Q: What does r²SCAN give for GaRhCoTa (No. 216)?
A: The average Bader volume of Ta is 13.3 Å^3, the average Bader volume of Co is 12.6 Å^3, the average Bader volume of Rh is 17.9 Å^3 and the average Bader volume of Ga is 12.7 Å^3.

Task: estimate the r2SCAN+rVV10 result for Bi₂AlNaCs₂ (No. 72).
Answer: average Bader volume of Cs 43.5 Å^3, average Bader volume of Na 11.0 Å^3, average Bader volume of Al 14.6 Å^3 and average Bader volume of Bi 58.7 Å^3

Q: What does r²SCAN give for GaCo₃ (No. 71)?
A: The average Bader volume of Co is 11.4 Å^3 and the average Bader volume of Ga is 11.8 Å^3.

Task: estimate the r2SCAN+rVV10 result for BaAl2Te4 (I4/m).
Answer: average Bader volume of Ba 32.5 Å^3, average Bader volume of Al 8.0 Å^3 and average Bader volume of Te 48.4 Å^3

Task: estimate the r²SCAN result for Ni9Ga2Te (P4/mmm).
Answer: average Bader volume of Ni 11.1 Å^3, average Bader volume of Ga 11.1 Å^3 and average Bader volume of Te 17.1 Å^3

Task: estimate the r2SCAN+rVV10 result for LaBiS (I4/mmm).
Answer: average Bader volume of La 22.3 Å^3, average Bader volume of Bi 31.6 Å^3 and average Bader volume of S 29.5 Å^3

Task: estimate the r2SCAN+U+rVV10 result for (NH₄)₂FeF₅·H₂O (No. 60).
Answer: average Bader volume of N 16.3 Å^3, average Bader volume of H 2.2 Å^3, average Bader volume of Fe 7.2 Å^3, average Bader volume of O 18.4 Å^3 and average Bader volume of F 16.0 Å^3

Task: estimate the r²SCAN result for La2Au4Al3 (Cmce).
Answer: average Bader volume of La 21.4 Å^3, average Bader volume of Au 28.5 Å^3 and average Bader volume of Al 10.2 Å^3

Task: estimate the r²SCAN result for SrCa2GaO (P4/mmm).
Answer: average Bader volume of Sr 19.9 Å^3, average Bader volume of Ca 15.5 Å^3, average Bader volume of Ga 50.2 Å^3 and average Bader volume of O 16.4 Å^3

Q: What does r²SCAN give for CoPrGe₃ (No. 107)?
A: The average Bader volume of Pr is 20.0 Å^3, the average Bader volume of Co is 14.2 Å^3 and the average Bader volume of Ge is 19.1 Å^3.

Task: estimate the r²SCAN result for K₂AsOF₅ (No. 107).
Answer: average Bader volume of K 19.1 Å^3, average Bader volume of As 5.5 Å^3, average Bader volume of O 17.2 Å^3 and average Bader volume of F 15.0 Å^3

Q: What does r2SCAN+rVV10 give for UKRbS₄ (No. 63)?
A: The average Bader volume of Rb is 28.6 Å^3, the average Bader volume of K is 23.3 Å^3, the average Bader volume of U is 17.1 Å^3 and the average Bader volume of S is 34.6 Å^3.

Task: estimate the r2SCAN+rVV10 result for C₁₆H₂₂CuN₄O₁₀ (No. 2).
Answer: average Bader volume of N 14.2 Å^3, average Bader volume of H 4.1 Å^3, average Bader volume of Cu 10.0 Å^3, average Bader volume of C 8.6 Å^3 and average Bader volume of O 15.7 Å^3

Task: estimate the r²SCAN result for Sc2RhGa2 (C2/m).
Answer: average Bader volume of Sc 12.0 Å^3, average Bader volume of Rh 23.8 Å^3 and average Bader volume of Ga 21.9 Å^3

Q: What does r²SCAN give for YbLi₂GeOS₃ (No. 8)?
A: The average Bader volume of Li is 3.5 Å^3, the average Bader volume of Yb is 17.1 Å^3, the average Bader volume of Ge is 11.1 Å^3, the average Bader volume of O is 17.2 Å^3 and the average Bader volume of S is 29.5 Å^3.

Task: estimate the r²SCAN result for NiY₆Se₃S₂ (No. 12).
Answer: average Bader volume of Y 15.9 Å^3, average Bader volume of Ni 30.1 Å^3, average Bader volume of Se 31.7 Å^3 and average Bader volume of S 27.8 Å^3

Task: estimate the r2SCAN+U result for KCoS₂O₈ (No. 2).
Answer: average Bader volume of K 20.3 Å^3, average Bader volume of Co 7.5 Å^3, average Bader volume of S 3.5 Å^3 and average Bader volume of O 15.2 Å^3

Q: What does r²SCAN give for CoFe₃ (No. 2)?
A: The average Bader volume of Fe is 11.3 Å^3 and the average Bader volume of Co is 11.9 Å^3.

Q: What does r²SCAN give for Sn(SeO₃)₂ (tin(IV) selenite) (No. 14)?
A: The average Bader volume of Sn is 9.9 Å^3, the average Bader volume of Se is 15.9 Å^3 and the average Bader volume of O is 15.6 Å^3.

Task: estimate the r²SCAN result for Ta5Ga2Si (I4/mcm).
Answer: average Bader volume of Ta 16.2 Å^3, average Bader volume of Ga 15.7 Å^3 and average Bader volume of Si 18.5 Å^3

Task: estimate the r²SCAN result for TlLiS₂ (No. 33).
Answer: average Bader volume of Li 3.7 Å^3, average Bader volume of Tl 24.1 Å^3 and average Bader volume of S 33.8 Å^3

Q: What does r²SCAN give for Mo₂YTlO₈ (No. 164)?
A: The average Bader volume of Tl is 29.4 Å^3, the average Bader volume of Y is 12.7 Å^3, the average Bader volume of Mo is 11.5 Å^3 and the average Bader volume of O is 19.4 Å^3.

Task: estimate the r²SCAN result for Sn5F12 (P21/c).
Answer: average Bader volume of Sn 19.9 Å^3 and average Bader volume of F 15.3 Å^3

Task: estimate the r2SCAN+U+rVV10 result for SnCrIn₂Br₆ (No. 2).
Answer: average Bader volume of In 30.7 Å^3, average Bader volume of Cr 14.0 Å^3, average Bader volume of Sn 25.2 Å^3 and average Bader volume of Br 35.3 Å^3

Task: estimate the r²SCAN result for Ga₃V₄Nb₂N₃ (No. 15).
Answer: average Bader volume of Nb 14.4 Å^3, average Bader volume of V 9.4 Å^3, average Bader volume of Ga 16.9 Å^3 and average Bader volume of N 9.8 Å^3

Task: estimate the r²SCAN result for Al₈Cr₄Pr (No. 139).
Answer: average Bader volume of Pr 20.7 Å^3, average Bader volume of Cr 16.5 Å^3 and average Bader volume of Al 16.2 Å^3

Q: What does r²SCAN give for PaMnPb₂S₅ (No. 36)?
A: The average Bader volume of Pb is 25.3 Å^3, the average Bader volume of Mn is 13.1 Å^3, the average Bader volume of Pa is 20.0 Å^3 and the average Bader volume of S is 28.3 Å^3.

Q: What does r²SCAN give for Sn₃Ca₅O (No. 140)?
A: The average Bader volume of Ca is 15.8 Å^3, the average Bader volume of Sn is 52.2 Å^3 and the average Bader volume of O is 17.7 Å^3.

Q: What does r²SCAN give for ordered YGa₁.₅Al₀.₅ (No. 8)?
A: The average Bader volume of Y is 16.8 Å^3, the average Bader volume of Ga is 23.9 Å^3 and the average Bader volume of Al is 16.5 Å^3.

Task: estimate the r2SCAN+rVV10 result for ZrF₄ (zirconium tetrafluoride) (No. 68).
Answer: average Bader volume of Zr 9.5 Å^3 and average Bader volume of F 12.6 Å^3

Q: What does r²SCAN give for SnAu₅ (No. 2)?
A: The average Bader volume of Au is 18.8 Å^3 and the average Bader volume of Sn is 16.9 Å^3.

Task: estimate the r2SCAN+rVV10 result for Sn₄SBr₆ (No. 12).
Answer: average Bader volume of Sn 23.9 Å^3, average Bader volume of S 25.2 Å^3 and average Bader volume of Br 35.4 Å^3